{"compound": "Cr1 Mg1 O7 P2", "space_group": "C2, No. 5", "system": "neutral V_O (site 4 of 4), supercell size: 33 atoms, reference: pure elements", "method": "PBEsol", "formation energy E_f [eV]": 4.16}
{"compound": "C1 Hf4 N4 Ti1", "space_group": "I4/m, No. 87", "system": "neutral C_i, supercell size: 30 atoms, reference: pure elements", "method": "TM", "remark": "doubtful: it includes the strain energy of another functional's geometry", "formation energy E_f [eV]": 3.80}
{"compound": "Al2 Pd5", "space_group": "P-1, No. 2", "system": "neutral V_Al, 28-atom supercell, Al-rich conditions", "method": "r2SCAN", "formation energy E_f [eV]": 3.02}
{"compound": "Ga2 Ge1 Rh5", "space_group": "Pbam, No. 55", "system": "neutral V_Ga, supercell size: 32 atoms, reference: pure elements", "method": "r2SCAN+rVV10", "remark": "doubtful: it includes the strain energy of another functional's geometry", "formation energy E_f [eV]": 3.46}
{"compound": "Ag2 Pt3", "space_group": "P1, No. 1", "system": "neutral V_Ag (site 2 of 4), 30-atom supercell, Pt-rich conditions", "method": "r2SCAN", "formation energy E_f [eV]": 1.06}
{"compound": "Cd5 Se6 Zn1", "space_group": "P3m1, No. 156", "system": "neutral V_Se (site 1 of 6), supercell size: 36 atoms, reference: pure elements", "method": "LDA", "remark": "doubtful: it includes the strain energy of another functional's geometry", "formation energy E_f [eV]": 3.39}
{"compound": "As3 Zr4", "space_group": "I-43d, No. 220", "system": "neutral Zr_i, 28-atom supercell, Zr-rich conditions", "method": "LDA", "remark": "doubtful: it includes the strain energy of another functional's geometry", "formation energy E_f [eV]": 3.80}
{"compound": "B2 Co1 Ir1 Sc1", "space_group": "I-4m2, No. 119", "system": "neutral Ir_Co, supercell size: 25 atoms, reference: pure elements", "method": "r2SCAN", "formation energy E_f [eV]": -0.18}
{"compound": "Li2CaGe", "space_group": "Fm-3m", "system": "neutral Li interstitial, 64-atom cell, from the pure elements", "method": "vdW-DF-cx", "remark": "doubtful: it includes the strain energy of another functional's geometry", "formation energy E_f [eV]": 2.79}
{"compound": "Ba1 Cu1 Ni1 O5 Y1", "space_group": "P4mm, No. 99", "system": "neutral V_Cu, supercell size: 36 atoms, reference: pure elements", "method": "HSE06", "remark": "doubtful: it includes the strain energy of another functional's geometry", "formation energy E_f [eV]": -2.01}
{"compound": "FeRh2Sn", "space_group": "I4/mmm", "system": "neutral Fe-on-Sn antisite, 32-atom cell, from the pure elements", "method": "MACE-MPA-0 (machine-learned potential)", "formation energy E_f [eV]": 1.35}
{"compound": "As5 Ge1 Sc8", "space_group": "I-4, No. 82", "system": "neutral V_As (site 2 of 2), supercell size: 28 atoms, reference: pure elements", "method": "HSE06", "remark": "doubtful: it includes the strain energy of another functional's geometry", "formation energy E_f [eV]": 4.04}
{"compound": "Ge2 Ir1 Mg4 Pd1", "space_group": "P-6m2, No. 187", "system": "neutral V_Pd, supercell size: 32 atoms, reference: pure elements", "method": "SCAN", "remark": "doubtful: it includes the strain energy of another functional's geometry", "formation energy E_f [eV]": 3.32}
{"compound": "In3Al3PAs5", "space_group": "R3", "system": "neutral Al interstitial, 24-atom cell, from the pure elements", "method": "N12", "remark": "doubtful: it includes the strain energy of another functional's geometry", "formation energy E_f [eV]": 2.09}
{"compound": "Pb1 S2 Sn1", "space_group": "P-1, No. 2", "system": "neutral V_Pb, supercell size: 32 atoms, reference: pure elements", "method": "vdW-DF2", "remark": "doubtful: it includes the strain energy of another functional's geometry", "formation energy E_f [eV]": 1.69}
{"compound": "Ag2 Cr1 Ga1 O4", "space_group": "C2/m, No. 12", "system": "neutral V_O (next to 1 Ag and 3 Ga), supercell size: 32 atoms, reference: pure elements", "method": "GAM", "remark": "doubtful: it includes the strain energy of another functional's geometry", "formation energy E_f [eV]": 3.14}